{"formula": "triclinic Hf3PtSe8", "sg": "#1", "case": "P1-type ordering", "xc": "BEEF-vdW", "remark": "doubtful: the gap is so narrow that the bands may be inverted", "effective mass of electrons [m0]": 0.65}